Q: What does GGA-PBEsol give for wurtzite ZnO with Li on 4.17% of the cation sites and compensating vacancies on 2.08% of the O sites (stress-free, one quasi-random Zn46Li2O47 cell) (remark: not checked against measurements)?
A: The √(C33^D/ρ) is 6.18 km s⁻¹.

Q: What does r2SCAN meta-GGA give for Zn0.67Mg0.33O (wurtzite), Ga content 4.17% of cation sites, compensating cation vacancies 2.08% of cation sites (fully relaxed, single Zn29Mg16Ga2O48 SQS) (remark: not checked against measurements)?
A: The √(C33^D/ρ) is 6.66 km s⁻¹.